{"formula": "amorphous InGaZnO4", "case": "O atom (bonded to 2 In and 1 Zn; 2.50 Å from the defect) at interstitial H (charge +1; as a hydroxyl; nearest metals Zn at 2.5 Å, Ga at 2.5 Å, In at 2.6 Å, In at 3.4 Å and In at 3.4 Å)", "xc": "HSE06 on r2SCAN geometries", "remark": "such values missed their lab check; a learned potential made the glass", "quadrupole coupling C_Q of ¹⁷O [MHz]": 3.97}